Simulation summary

| Crystal | Symmetry | Case | Functional | Result |
|---|---|---|---|---|
| Hf2SiO | #194 | +1% (0001) biaxial strain | GGA-PBEsol | minimum optical phonon frequency ω_min at the Γ point (imaginary modes negative) 60.51 cm^-1 |
| TlInTi2O7 | #5 | - | r2SCAN+D3(BJ)-ATM | average high-frequency dielectric constant 4.556; long-wavelength refractive index n∞ averaged over polarisation directions 2.135 |